We ran PBEsol on the (311) twin boundary in β-Sn (remark: the same calculation in r2SCAN missed its lab check; may depend on the cell's size; the boundary is a wide layer) and found that its interfacial energy of the grain boundary is 0.339 J/m^2.

We ran RPBE on the asymmetric 50.1° grain boundary (2 -3 0)/(-2 8 -7) (Σ39) in fcc Rh (remark: not checked against measurements) and found that its specific grain boundary energy is 1.42 J/m^2.

We ran PBEsol on the (31-42) twin boundary in hcp Os (remark: the same calculation in r2SCAN missed its lab check) and found that its interfacial energy of the grain boundary is 2.713 J/m^2.

We ran r2SCAN on the (31-44) twin-matrix interface in HCP hafnium (remark: this method missed its lab check) and found that its specific grain boundary energy is 0.994 J/m^2 and its V_exc per unit area is 0.11 Å.

We ran RPBE on the asymmetric 92° grain boundary (1 1 1)/(-1 5 -4) in C49 ZrSi2 (remark: not checked against measurements; a lower structure may exist) and found that its specific grain boundary energy is 1.15 J/m^2.

When the Σ31 (651)[-111] symmetric tilt grain boundary in CsCl-type RuAl is calculated with r2SCAN (remark: not checked against measurements), the specific grain boundary energy is 1.579 J/m^2 and the V_exc per unit area is 0.26 Å.

We ran PBEsol on the asymmetric 48.9° grain boundary (1 -4 0)/(-10 -2 7) (Σ51) in fluorite CoSi2 (remark: not checked against measurements) and found that its specific grain boundary energy is 1.36 J/m^2.

We ran PBEsol on CsCl-type IrAl with a Σ13 (510)[001] symmetric tilt grain boundary (remark: not checked against measurements) and found that its interfacial energy of the grain boundary is 1.258 J/m^2.

We ran RPBE on the Σ7 (21-30)[0001] symmetric tilt grain boundary in AlB2-type TiB2 (remark: not checked against measurements) and found that its interfacial energy of the grain boundary is 2.606 J/m^2.

When the (11-22) TB in TaN (WC structure) is calculated with r2SCAN (remark: not checked against measurements), the specific grain boundary energy is 2.874 J/m^2 and the V_exc per unit area is 0.91 Å.

When the asymmetric 41.0° grain boundary (1 -11 7)/(3 -3 1) (Σ57) in fluorite NiSi2 is calculated with PBEsol (remark: not checked against measurements), the specific grain boundary energy is 0.98 J/m^2.

We ran r2SCAN on the 90.0°[110] (-1 1 0)/(0 0 -1) ATGB in fcc Cu (remark: not checked against measurements) and found that its specific grain boundary energy is 0.67 J/m^2.